Pd5Co (space group Cmmm) by PBEsol -> volume 14.0 Å³/atom
Al3NPSb (space group P3m1) by PBEsol (remark: without LO-TO splitting) -> highest zone-center phonon 637 cm-1
Y3RhAl3Ge2 (space group P-62m) by AM05 -> formation energy -0.90 eV/atom
Fe3Ga (space group Immm), +2% uniaxial strain along [010] by PET-OMat-S (machine-learned potential) -> lowest optical phonon at the zone centre (negative if imaginary) 134.2 cm⁻¹
Zn2Cd2SeTe3 (space group Pmm2) by Stillinger-Weber (force field) -> shear modulus (Hill average) 22.43 GPa, Young's modulus (Hill average) 58.85 GPa, Poisson's ratio (Hill average) 0.312, longitudinal speed of sound in a polycrystal 3.773 km/s, transverse speed of sound in a polycrystal 1.973 km/s, elastic Debye temperature 212.8 K
WTaS4 (space group P-6m2) by HSE06+D3(BJ) -> lowest optical phonon at the zone centre (negative if imaginary) 33.15 cm⁻¹
AlScN2 (space group C2/m) by r²SCAN -> volume 10.0 Å³/atom
PbSn2SiO8 (space group Imm2) by PBEsol -> transverse speed of sound in a polycrystal 3.071 km/s, elastic Debye temperature 454.7 K
AlRu (space group P4/mmm) by PBEsol -> resistivity times mean free path, ρλ (in the basal plane) 5.542 10⁻¹⁶ Ω m², resistivity times mean free path, ρλ (along c) 5.573 10⁻¹⁶ Ω m²
GaSrSi (space group I41md) by OFR2 -> density of states within about 0.2 eV of the Fermi level 0.414 states/eV per atom
Cd2HgZnSe4 (space group R3m) by Stillinger-Weber (force field) -> lowest optical phonon at the zone centre (negative if imaginary) 39.93 cm⁻¹
Ga4AgCuAs2S4 (space group C222) by LDA -> volume 20.3 Å³/atom
CuPtW (space group P4/nmm), +1% (110) biaxial strain by PBEsol -> density of states within about 0.2 eV of the Fermi level 0.451 states/eV per atom, energy relative to the unstrained cell 2.278 meV/atom, mean in-plane stress, positive in tension 2.536 GPa
Mo2VNb (space group P4/mmm) by MACE-MPA-0 (machine-learned potential) -> formation energy -0.08 eV/atom
InMoTaC (space group P-3m1) by MACE-MPA-0 (machine-learned potential) -> elastic constant C44 71.35 GPa, Poisson's ratio (Hill average) 0.300, longitudinal speed of sound in a polycrystal 5.055 km/s, transverse speed of sound in a polycrystal 2.702 km/s, elastic Debye temperature 362.2 K
GaAlSe5 (space group I-4), at 1.5 GPa by r²SCAN -> volume 23.9 Å³/atom